Calculated properties

Crystal	Space group	Case	Theory	Result
hexagonal SnIn3	P63/mmc, no. 194	-	r2SCAN	heat of formation 0.1 eV atom⁻¹
orthorhombic Al4Pt2W2Nb	C222, no. 21	under 4 GPa	r2SCAN	average volume per atom 15 Å³/atom